r²SCAN on HSE06 geometries run on α-quartz SiO2 (space group P3221), Al on Si's site next to C on Si's site, charge +1, spin 1, about C1 symmetry, nucleus: O with 1 Si at 1.68 Å and 1 Al at 1.81 Å, 4.07 Å from the atom with the most spin (remark: in a test radical the isotropic part was over 25% off the all-electron value) finished: isotropic ¹⁷O hyperfine constant A_iso = -32.3 MHz, anisotropic ¹⁷O hyperfine coupling constant b (A∥ = a + 2b) = -42.6 MHz
DD-PBE0 on HSE06 geometries run on monoclinic ZrO2, Ti-for-Zr substitution, charge -2, spin 1, about C1 symmetry, nucleus: O with 2 Zr at 1.98 to 2.06 Å and 1 Ti at 2.15 Å, 2.15 Å from the atom with the most spin finished: isotropic ¹⁷O hyperfine constant A_iso = 3.21 MHz, anisotropic ¹⁷O hyperfine coupling constant b (A∥ = a + 2b) = 0.32 MHz, ¹⁷O quadrupole coupling constant = -0.56 MHz, atomic spin population (Voronoi partitioning) = 0.039 electrons
r²SCAN on HSE06 geometries run on InGaZnO4 (space group P2/m), Tc-for-Ga substitution, Ga and Zn ordered in rows, charge +2, spin 1, about Cs symmetry, nucleus: O with 1 Tc at 1.83 Å, 1 Ga at 2.01 Å and 1 Zn at 2.11 Å, 1.83 Å from the atom with the most spin, mean of 2 alike (remark: in a test radical the isotropic part was over 25% off the all-electron value) finished: isotropic ¹⁷O hyperfine constant A_iso = -7.65 MHz, anisotropic ¹⁷O hyperfine coupling constant b (A∥ = a + 2b) = -9.90 MHz
r²SCAN on HSE06 geometries run on HfO2 (space group Pca21), O monovacancy adjacent to a C-for-O substitution, charge -1, spin 1/2, on the O site with 3 Hf at a mean 2.10 Å and the O site with 4 Hf at a mean 2.18 Å, about C1 symmetry, nucleus: O with 3 Hf at 2.06 to 2.16 Å, 2.09 Å from the atom with the most spin (remark: this charge is never the stable one; the electron may be partly the host's own; in a test radical the isotropic part was over 25% off the all-electron value) finished: isotropic ¹⁷O hyperfine constant A_iso = -11.6 MHz, anisotropic ¹⁷O hyperfine coupling constant b (A∥ = a + 2b) = -3.09 MHz
DD-PBE0 on HSE06 geometries run on corundum (Al2O3), Al monovacancy adjacent to a Ge-for-Al substitution, charge +1, spin 3/2, about C3 symmetry, nucleus: O with 3 Al at 1.87 to 1.94 Å, with the most spin, mean of 3 alike (remark: a state with opposed spins is lower; the ground state is unsure) finished: isotropic ¹⁷O hyperfine constant A_iso = -18.0 MHz, anisotropic ¹⁷O hyperfine coupling constant b (A∥ = a + 2b) = -42.3 MHz, ¹⁷O quadrupole coupling constant = -13.9 MHz, atomic spin population (Voronoi partitioning) = 0.821 electrons
PBEsol on HSE06 geometries run on β-Si3N4, O interstitial defect adjacent to a Ge-for-Si substitution, charge -1, spin 1/2, about C1 symmetry, nucleus: O with 1 Si at 1.76 Å, part of the defect and with the most spin (remark: this charge is never the stable one) finished: isotropic ¹⁷O hyperfine constant A_iso = -26.8 MHz, anisotropic ¹⁷O hyperfine coupling constant b (A∥ = a + 2b) = -103 MHz, ¹⁷O quadrupole coupling constant = -9.82 MHz, atomic spin population (Voronoi partitioning) = 0.657 electrons
r²SCAN on HSE06 geometries run on ordered Hf0.5Zr0.5O2 (space group Pc), O monovacancy adjacent to a Hf monovacancy, polar orthorhombic phase, Hf and Zr in alternate (001) planes, charge -3, spin 1/2, on the O site with 2 Hf and 1 Zr at a mean 2.11 Å, about C1 symmetry, nucleus: O with 2 Hf at 2.10 to 2.32 Å and 2 Zr at 2.14 to 2.25 Å, 2.25 Å from the atom with the most spin (remark: in a test radical the isotropic part was over 25% off the all-electron value) finished: isotropic ¹⁷O hyperfine constant A_iso = -19.5 MHz, anisotropic ¹⁷O hyperfine coupling constant b (A∥ = a + 2b) = -4.91 MHz
r²SCAN on HSE06 geometries run on wurtzite ZnO (space group P63mc), As on O's site, charge +1, spin 1, about C1 symmetry, nucleus: O with 4 Zn at 1.93 to 2.00 Å, 3.26 Å from the atom with the most spin, mean of 3 alike (remark: in a test radical the isotropic part was over 25% off the all-electron value) finished: isotropic ¹⁷O hyperfine constant A_iso = -10.1 MHz, anisotropic ¹⁷O hyperfine coupling constant b (A∥ = a + 2b) = -4.97 MHz